the reaction Al(CH3)3F* → Al(CH3)3* + F* on Al-terminated Al3Ti(110) by optB88-vdW//rev-vdW-DF2 (remark: the same calculation in rev-vdW-DF2 missed its lab check) => activation barrier from the adsorbed reactant 0.81 eV
SiClN(CH3)2* → N(CH3)2* + SiCl* over the Si-terminated (011) facet of PtSi (b < a < c) by optB88-vdW//rev-vdW-DF2 (remark: the same calculation in rev-vdW-DF2 missed its lab check) => activation barrier from the adsorbed reactant 0.50 eV
reaction MoCp(CO)2(NO)* → Mo(cyclo[CCHCHCHCH])(CO)2(NO)* + H* on Mo(321) by r2SCAN+rVV10//rev-vdW-DF2 (remark: the same calculation in rev-vdW-DF2 missed its lab check; it probably has a faster way to split) => activation barrier from the adsorbed reactant 1.33 eV, energy of the transition state relative to the gas-phase reactant -5.75 eV
CH3(ads) → CH2(ads) + H(ads) on Ru(0001) (CH3 precoverage 6.9 nm⁻²), periodic surface cell of 1.02 square nanometres by optB88-vdW//rev-vdW-DF2 (remark: the same calculation in rev-vdW-DF2 missed its lab check on clean surfaces' barriers) => activation barrier from the adsorbed reactant 0.70 eV, reverse activation barrier from the separately adsorbed products 0.27 eV, energy of the transition state less that on the clean surface, both relative to the gas 0.50 eV
the reaction NH3* → NH2* + H* on Rh(111) precovered with 1.3 (Cp) per nm², 1.57 nm² cell by rev-vdW-DF2 (remark: this method missed its lab check on clean surfaces' barriers) => activation barrier from the adsorbed reactant 1.31 eV, reverse activation barrier from the separately adsorbed products 1.26 eV, energy of the transition state relative to the gas-phase reactant 0.34 eV
the reaction Al(C2H5)2(Cp)* → Al(C2H5)2* + (Cp)* on Al/Sc-terminated Al3Sc(111) by r2SCAN+rVV10//rev-vdW-DF2 (remark: the same calculation in rev-vdW-DF2 missed its lab check) => activation barrier from the adsorbed reactant 0.25 eV, energy of the transition state relative to the gas-phase reactant -1.43 eV
the reaction CH3CH2CH2CH3* → CH3CH2CH2CH2* + H* on Ru/Si-terminated CsCl-type RuSi(110) by rev-vdW-DF2 (remark: this method missed its lab check) => activation barrier from the adsorbed reactant 1.03 eV, energy of the transition state relative to the gas-phase reactant 0.57 eV
surface reaction MoO2(NH3)Br(ads) → MoO2(HBr)(NH2)(ads) on Mo/N-terminated β-Mo2N(001) by r2SCAN+rVV10//rev-vdW-DF2 (remark: the same calculation in rev-vdW-DF2 missed its lab check; only an estimate, as no saddle converged) => activation barrier from the adsorbed reactant 4.19 eV